AgGaMg2Te4 (I-42m), uniaxial [001] strain of +4.5% / HISS / calculated smallest direct gap 2.491 eV / energy relative to the unstrained cell 5.865 meV/atom / uniaxial stress, positive in tension 1.390 GPa
HfSnO4 (Cmmm), +0.5% biaxial strain in the (001) plane / r²SCAN / lattice constant a 6.803 Å / lattice constant b 6.853 Å / lattice constant c 3.187 Å / density 8.073 g/cm³ / mean distance to the nearest neighbour 2.075 Å / shortest distance from O to its first shell of neighbours 2.072 Å
InB5P4As2 (P3m1) / GFN1-xTB (tight binding) (remark: without LO-TO splitting) / top optical phonon 779 cm-1
CsLa2O4Rb (P-6m2) / GGA-PBEsol / mean electron mass 0.62 m_e
PbSe5Sn4 (R-3m) / PET-OMat-S (machine-learned potential) / bulk modulus 47 GPa
SrAl2O4 (Pnma), at 10 GPa / r²SCAN / lattice constant a 9.066 Å / lattice constant b 2.867 Å / lattice constant c 10.42 Å / density 5.041 g/cm³ / mean distance to the nearest neighbour 1.973 Å / shortest distance from Sr to its first shell of neighbours 2.389 Å
NaAlSe2 (C2), +2.4% uniaxial strain along [010] / r²SCAN (remark: without LO-TO splitting) / top optical phonon 444 cm-1
CoTa (Cmcm) / GGA-PBEsol / energy of formation -0.26 eV/atom
AlGa2In3Sb6 (P31m) / PET-MAD-S 1.6 (machine-learned potential) / shear modulus (Hill average) 23.90 GPa / Young's modulus (Hill average) 60.92 GPa / highest zone-centre vibration of the computed cell 296.5 cm⁻¹ / energy of mixing from InGaSb2 and InAlSb2 in the P3m1 structure 1.993 meV/atom / Poisson's ratio (Hill average) 0.274 / Vickers hardness (empirical estimate) 3.609 GPa
BPd2 (Pnnm), -2.4% (100) biaxial strain / SCAN / density of states within about 0.2 eV of the Fermi level 0.252 states/eV per atom
HfPd (P4/nmm) / HISS / density of states within about 0.2 eV of the Fermi level 0.480 states/eV per atom
BCaPd3 (P4mm) / SevenNet-l3i5 (machine-learned potential) / elastic constant C11 183.9 GPa / elastic constant C12 81.32 GPa / elastic constant C13 121.2 GPa / elastic constant C33 165.8 GPa / elastic constant C44 -7.77 GPa